Computed values

[LAK ΔSCF on r2SCAN geometries] amorphous ternary oxide containing indium and zinc in a mole ratio of 1 to 1, Zn atom (with a share of the trapped electrons; neighbours O at 1.86, 1.99 and 2.01 Å; nearest metal In at 2.66 Å; 5.62 Å from the defect) at interstitial H (charge -1; as a hydroxyl; nearest metals In at 2.5 Å, In at 2.7 Å, In at 2.8 Å, In at 2.8 Å and In at 3.1 Å) (remark: not checked against measurements; a learned potential made the glass; it may ionize in a larger cell; metals trap two of the electrons, and in HSE06 such forms are almost never as stable as charge +1; without the cell's charged background, about 0.2 eV higher per unit of positive charge): core-level Zn 2p binding-energy shift (relative to its element's mean in the defect-free film) = -0.45 eV
[r2SCAN ΔSCF] amorphous In-Ga-Zn oxide (In:Ga:Zn = 1:1:4), Zn atom (neighbours O at 1.97, 2.04, 2.06 and 2.37 Å; H at 1.78 Å; nearest metal Zn at 2.98 Å; 1.78 Å from the defect) at an O vacancy holding two H (charge +2; as one H on metal and a hydroxyl; the missing O was bonded to 2 In and 2 Zn; nearest metals In at 1.9 Å, Zn at 2.1 Å, Zn at 2.2 Å, Ga at 3.1 Å and In at 3.2 Å) (remark: not checked against measurements; a learned potential made the glass; without the cell's charged background, about 0.2 eV higher per unit of positive charge): core-level Zn 2p binding-energy shift (relative to its element's mean in the defect-free film) = 0.55 eV
[HSE06 ΔSCF on r2SCAN geometries] amorphous ternary oxide containing gallium and zinc in a mole ratio of 1 to 1, Zn atom (with a share of the trapped electrons; neighbours O at 1.92, 1.96 and 2.11 Å; nearest metal Ga at 2.42 Å; 2.41 Å from the defect) at interstitial H (charge -1; as a hydroxyl; nearest metals Zn at 2.4 Å, Zn at 2.5 Å, Ga at 2.6 Å, Ga at 2.7 Å and Zn at 2.7 Å) (remark: not checked against measurements; a learned potential made the glass; metals trap two of the electrons; includes a lasting rearrangement of the glass; without the cell's charged background, about 0.2 eV higher per unit of positive charge): core-level Zn 2p binding-energy shift (relative to its element's mean in the defect-free film) = -0.47 eV
[HSE06 ΔSCF on r2SCAN geometries] amorphous In-Zn oxide (In:Zn = 1:5), Zn atom (with a share of the trapped electrons; neighbours O at 1.91, 1.96 and 2.37 Å; nearest metal Zn at 2.43 Å; 1.7 Å from the defect) at an O vacancy (charge 0; the missing O was bonded to 4 Zn; nearest metals Zn at 1.6 Å, Zn at 1.7 Å, Zn at 1.8 Å, Zn at 2.5 Å and In at 3.0 Å) (remark: not checked against measurements; a learned potential made the glass; it may ionize in a larger cell): core-level Zn 2p binding-energy shift (relative to its element's mean in the defect-free film) = 0.08 eV